Simulation summary

the breakup of free V(NH₂)₃⁺ into the NH₂⁺ fragment ion and its neutral partner V(NH₂)₂ was studied in ωB97M-V//ωB97X-D3(BJ) (remark: not checked against measurements), where its dissociation energy at 0 K equals 7.47 eV.

Within ωB97M-V//ωB97X-D3(BJ), the breakup of free Mo(CO)(PF₃)⁺ into the CO⁺ fragment ion and its neutral partner Mo(PF₃) (remark: not checked against measurements; a ground state's spin is unsure) is found to have a dissociation energy at 0 K of 9.23 eV.

the gas-phase dissociation Cu(nacnac)(PH3)⁺ → Cu(PH3)⁺ + nacnac (nacnac: N,N'-dimethyl-2,4-pentanediiminato) was studied in ωB97M-V//ωB97X-D3(BJ) (remark: not checked against measurements), where its dissociation energy at 0 K equals 3.60 eV.

Within ωB97M-V//ωB97X-D3(BJ), the gas-phase dissociation AlMe2(CH2SiMe3)⁺ → AlMe2⁺ + CH2SiMe3 (remark: not checked against measurements) is found to have a dissociation energy at 0 K of 1.49 eV.